First-principles data

Within ωB97X-D3(BJ), gaseous Y(NH2)(NMe2)2⁻ (doublet, anion of: amidobis(dimethylamido)yttrium) is found to have a shortest Y–N bond length (central atom to ligand) of 2.189 angstrom, a longest Y(center)–N(ligand) distance of 2.196 angstrom, a N-Y-N bond angle (min.) of 106 degrees and a widest angle at yttrium between two Y–N bonds of 111 degrees.